Calculated properties

According to rev-vdW-DF2, a single iridium solute atom on a substitutional site 4.4 Å below the (110) surface of tungsten has an Ir height above the topmost atoms of the clean surface of -4.43 angstrom, an off-centre displacement of the iridium atom of 0.01 angstrom, a distance between Ir and the closest W atom of 2.77 angstrom, an atoms-in-molecules (AIM) charge of iridium of -1.14 e and a maximum host-atom displacement of 0.05 angstrom. At the rev-vdW-DF2 level, a single iridium solute atom on a substitutional site 2.1 Å below the (110) surface of molybdenum shows an Ir height above the topmost atoms of the clean surface of -2.15 angstrom, an off-centre displacement of the iridium atom of 0.02 angstrom, a distance between Ir and the closest Mo atom of 2.75 angstrom, an atoms-in-molecules (AIM) charge of iridium of -1.15 e and a maximum host-atom displacement of 0.11 angstrom.